First-principles data

When Au3RbBrICl2 (P4/mmm, tetragonal) is calculated with WC (remark: doubtful: it includes the strain energy of another functional's geometry), the formation energy is -0.3 eV per atom.